Calculations on KScS2 (R-3m) with DFT (r2SCAN) yield a square root of the c-axis mean-square displacement (MSD) of K at 298 K of 0.107 Å, a square root of the mean-square displacement (MSD) of K along an axis normal to c at 298 K of 0.121 Å, a square root of the c-axis mean-square displacement (MSD) of Sc at 298 K of 0.091 Å, a square root of the mean-square displacement (MSD) of Sc along an axis normal to c at 298 K of 0.085 Å, a square root of the c-axis mean-square displacement (MSD) of S at 298 K of 0.088 Å and a square root of the mean-square displacement (MSD) of S along an axis normal to c at 298 K of 0.087 Å.
With DFT (r2SCAN), we obtain for RbKTl2O2 (Cm) a u_rms(Rb) along a at 298 K of 0.144 Å, a root-mean-square displacement of rubidium atoms along b at 298 K of 0.134 Å, a square root of the c-axis mean-square displacement (MSD) of Rb at 298 K of 0.138 Å, a u_rms(K) along a at 298 K of 0.154 Å, a root-mean-square displacement of potassium atoms along b at 298 K of 0.143 Å and a square root of the c-axis mean-square displacement (MSD) of K at 298 K of 0.146 Å.
With r2SCAN+U, we obtain for tetragonal NiAlCrO4 (No. 91) (at 300 K) a frequency at which the normalised accumulated lattice thermal conductivity for 100 nm crystallites reaches 50% of 123 1/cm and a frequency at which the normalised accumulated lattice thermal conductivity for 100 nm crystallites reaches 90% of 278 1/cm.
Calculations on monoclinic Ba2Sc2(B2O5)(BO3)2 (No. 15) with DFT (r2SCAN) yield an electron polaron coupling constant α of 5.93, a hole Fröhlich coupling constant of 7.18 and an effective LO phonon energy ħω_LO of 58 meV.
Calculations on electrons in the conduction band of tetragonal ErB2C2 (No. 127) with r2SCAN + spin-orbit coupling (remark: The undoped crystal's own electrons and holes change the coefficient by 10 μV/K or more up to 10²⁰ per cm³ at 300 K, up to 10²¹ at 600 K and up to 10²¹ at 900 K, and the second set's often at heavier doping and lower temperature too. Those values hang on the overlap, and on giving electrons and holes the same relaxation time. r2SCAN can close a real gap. In the DFT code and without spin-orbit coupling, HSE06 gives these bands no gap) yield a thermopower at room temperature for a doping level of 1e+18 cm⁻³ of -6 uV/K, a thermopower at room temperature for a doping level of 1e+19 cm⁻³ of -6 uV/K, a thermopower at room temperature for a doping level of 1e+20 cm⁻³ of -6 uV/K and a thermopower at room temperature for a doping level of 1e+21 cm⁻³ of -4 uV/K.
Calculations on hexagonal Sm3WO6(BO3) (No. 173) (at 600 K) with DFT (r2SCAN) yield a phonon frequency at which cumulative κ_lat reaches 50% of the total of 48 1/cm and a phonon frequency at which cumulative κ_lat reaches 90% of the total of 163 1/cm.
Calculations on monoclinic AgMg3(CO3)4 (No. 5) with DFT (r2SCAN) yield a mean phonon frequency ⟨ω⟩ for Ag atoms of 112 1/cm, a mean phonon frequency ⟨ω⟩ for Mg atoms of 311 1/cm, a mean phonon frequency ⟨ω⟩ for C atoms of 1010 1/cm and a mean phonon frequency ⟨ω⟩ for O atoms of 526 1/cm.
With r2SCAN + spin-orbit coupling, we obtain for electrons in MoSeS (P-3m1) (remark: The undoped crystal's own electrons and holes change the coefficient by 10 μV/K or more up to 10¹⁹ per cm³ at 900 K, and the second set's often at heavier doping and lower temperature too. Those values hang on the gap, and on giving electrons and holes the same relaxation time. r2SCAN usually makes a gap too narrow. HSE06 gives these bands a gap of 1.29 eV) a thermopower at 600 K for a doping level of 1e+18 cm⁻³ of -739 uV/K, a thermopower at 600 K for a doping level of 1e+19 cm⁻³ of -544 uV/K, a thermopower at 600 K for a doping level of 1e+20 cm⁻³ of -347 uV/K and a thermopower at 600 K for a doping level of 1e+21 cm⁻³ of -160 uV/K.
With hybrid DFT (HSE06), we obtain for monoclinic Rb2W2O7 (rubidium ditungstate) (No. 14) a high-frequency dielectric constant ε∞ of 3.56, a refractive index of 1.89, an optical birefringence of 0.209, a sub-bandgap reflectance of 0.094 and an electronic dipole polarizability of 18.7 Å³ per formula unit.
Calculations on monoclinic MgZnS2 (No. 8) with hybrid DFT (HSE06) yield a high-frequency dielectric constant ε∞ of 4.36, a refractive index of 2.09, an optical birefringence of 0.021, a sub-bandgap reflectance of 0.124 and an electronic dipole polarizability of 10.6 Å³ per formula unit.
With HSE06 + spin-orbit coupling, we obtain for electrons in the conduction band of orthorhombic Mg3Sn2O7 (No. 36) a thermopower at room temperature for a doping level of 1e+18 cm⁻³ of -348 uV/K, a thermopower at room temperature for a doping level of 1e+19 cm⁻³ of -164 uV/K and a thermopower at room temperature for a doping level of 1e+20 cm⁻³ of -46 uV/K.
With DFT (r2SCAN), we obtain for cubic HoHO (holmium hydride oxide) (No. 216) (at 600 K) a cubic-to-harmonic force ratio in percent at classical thermal displacements of 26, a % of heat-carrying phonon scattering from 4ph processes of 14 and a percentage contribution of tunneling to thermal conductivity of 1.